First-principles data

According to r2SCAN+rVV10 with independent particles and HSE06's gap, where absorption reaches 1 per μm, InSiTe₃ (#148) (gap: HSE06, wavelength: 589, thickness: 50) (remark: by direct transitions alone, 0.15 eV above the indirect gap) has a photon energy at which the absorption coefficient reaches 1 μm⁻¹ of 1.48 eV.
According to r2SCAN+rVV10 with independent particles and HSE06's gap, where absorption reaches 1 per μm, Li₃TaSe₄ (#215) (remark: by direct transitions alone, 0.37 eV above the indirect gap) has a photon energy at which the absorption coefficient reaches 1 μm⁻¹ of 3.84 eV.
According to r2SCAN+rVV10 with independent particles and HSE06's gap, where absorption reaches 1 per μm, ZnP₂S₃ (#2) (remark: by direct transitions alone, 0.07 eV above the indirect gap) has a photon energy at which the absorption coefficient reaches 1 μm⁻¹ of 1.66 eV.
According to an independent-particle absorption spectrum (r2SCAN, shifted to HSE06's gap), K2S2O7 (C2/m) (remark: by direct transitions alone, 0.56 eV above the indirect gap) has a photon energy at which the absorption coefficient reaches 1 μm⁻¹ of 7.58 eV.
At the r2SCAN+rVV10 with independent particles and HSE06's gap, where absorption reaches 1 per μm level, GeSbTe₂Cl (#160) (remark: by direct transitions alone, 0.07 eV above the indirect gap) shows a photon energy at which the absorption coefficient reaches 1 μm⁻¹ of 1.26 eV.
At the an independent-particle absorption spectrum (r2SCAN+D4, shifted to HSE06's gap) level, ScTeCl (#59) (remark: by direct transitions alone, 0.55 eV above the indirect gap) shows a photon energy at which the absorption coefficient reaches 1 μm⁻¹ of 1.67 eV.
At the r2SCAN with independent particles and HSE06's gap, where absorption reaches 1 per μm level, half-Heusler LiAlSi (remark: by direct transitions alone, 1.81 eV above the indirect gap) shows a photon energy at which the absorption coefficient reaches 1 μm⁻¹ of 2.29 eV.
According to r2SCAN with independent particles and HSE06's gap, where absorption reaches 1 per μm, LiSiC₂ (#164) (gap: HSE06, wavelength: 589, thickness: 500) (remark: by direct transitions alone, 0.10 eV above the indirect gap) has a photon energy at which the absorption coefficient reaches 1 μm⁻¹ of 2.52 eV.
At the r2SCAN with independent particles and HSE06's gap, where absorption reaches 1 per μm level, NbOBr₂ (#2) (gap: HSE06, wavelength: 589, thickness: 500) (remark: by direct transitions alone, 0.31 eV above the indirect gap) shows a photon energy at which the absorption coefficient reaches 1 μm⁻¹ of 2.07 eV.
At the an independent-particle absorption spectrum (r2SCAN, shifted to HSE06's gap) level, BaCuSbTe₃ (#31) (remark: 0.48 eV above the gap) shows a photon energy at which the absorption coefficient reaches 1 μm⁻¹ of 1.55 eV.
At the r2SCAN+rVV10 with independent particles and HSE06's gap, where absorption reaches 1 per μm level, NaCuSe (#194) shows a photon energy at which the absorption coefficient reaches 1 μm⁻¹ of 1.22 eV.
According to r2SCAN+rVV10 with independent particles and HSE06's gap, where absorption reaches 1 per μm, InSb₂Se₄Cl (#12) (remark: by direct transitions alone, 0.38 eV above the indirect gap) has a photon energy at which the absorption coefficient reaches 1 μm⁻¹ of 1.93 eV.
According to r2SCAN+rVV10 with independent particles and r2SCAN+rVV10's gap, where absorption reaches 1 per μm, 2H-SnS₂ (remark: by direct transitions alone, 0.51 eV above the indirect gap) has a photon energy at which the absorption coefficient reaches 1 μm⁻¹ of 2.24 eV.
According to r2SCAN+rVV10 with independent particles and HSE06's gap, where absorption reaches 1 per μm, NaNb₂O₄Br₃ (#35) (gap: HSE06, wavelength: 589, thickness: 500) (remark: by direct transitions alone, 0.97 eV above the indirect gap) has a photon energy at which the absorption coefficient reaches 1 μm⁻¹ of 2.56 eV.
At the an independent-particle absorption spectrum (r2SCAN, shifted to HSE06's gap) level, HgV2O6 (C2/m) (remark: by direct transitions alone, 0.11 eV above the indirect gap) shows a photon energy at which the absorption coefficient reaches 1 μm⁻¹ of 3.97 eV.
According to an independent-particle absorption spectrum (r2SCAN, shifted to HSE06's gap), NbSe₂Br₂ (#12) (remark: by direct transitions alone, 0.11 eV above the indirect gap) has a photon energy at which the absorption coefficient reaches 1 μm⁻¹ of 1.59 eV.